crystal & symmetry & system & functional & remark & result \\
\hline
orthorhombic IrSi & Pnma, #62 & migration of the tungsten interstitial, lattice parameters b < a < c & optB86b-vdW on r2SCAN geometries & not checked against measurements & migration energy along [010] 1.52 eV; in-plane migration barrier, (100) plane 1.52 eV; migration barrier in all three dimensions 1.57 eV; formation energy of the highest transition state for W migration, referenced to bulk W 4.76 eV \\
orthorhombic NiSi & Pnma, #62 & randomly distributed Cu_Ni substitutional defects, 12.0 defects per 100 lattice sites, i.e. 24% of the Ni sublattice & PBEsol & a cell changed shape, which a film might not allow & electronic density of states at the Fermi energy, N(EF) 0.34 states/(eV atom) \\
elimination of one N(CH3)2 ligand from surface-bound Al(N(CH3)2)2(ethylcyclopentadienyl), leaving Al(N(CH3)2)(ethylcyclopentadienyl)* and N(CH3)2* on the Al/Ru-terminated (110) face of RuAl & - & - & rev-vdW-DF2 & - & transition-state Al–N bond length for the bond being broken 2.56 Å; imaginary frequency of the transition state (magnitude, rigid slab) 290 cm⁻¹; net Bader charge of the adsorbate at the transition state -0.46 e; zero-point vibrational energy correction to the forward reaction barrier -0.09 eV \\
gaseous TeMe(OtBu)⁻ & - & doublet, anion of: (tert-butoxo)(methyl)tellurium & ωB97X-D3(BJ) & - & Hirshfeld charge on Te -0.24 e; total Hirshfeld charge of the methyl group -0.16 e; q_Hirshfeld(OtBu) -0.60 e; unpaired spin population on tellurium from Hirshfeld analysis 0.67; spin population on the CH₃ ligand from Hirshfeld analysis 0.04; Hirshfeld spin population on the tert-butoxide ligand 0.29 \\